Simulation summary

With r²SCAN, we obtain for LiCuAgTeS3I [P1] (remark: doubtful: it includes the strain energy of another functional's geometry) a mixing energy relative to Li2CuTeS3I and CuAg2TeS3I in the Cm structure of 2.238 meV/atom.